First-principles data

* Bi3Cs2RbSSe3Te2 (P1): WC (remark: doubtful: it includes the strain energy of another functional's geometry) energy of mixing from Cs3Bi3Te2SSe3 and Rb3Bi3Te2SSe3 in the Cm structure -0.922 meV/atom